Compound	Symmetry	System	Method	γ_surf [J m⁻²]
Al5PSb4 (11-20)	No. 160	8.5 Å thick	PBEsol	0.59
Mg2Rh2Si (100)	No. 127	9.1 Å thick	PET-OMat-S (machine-learned potential)	1.75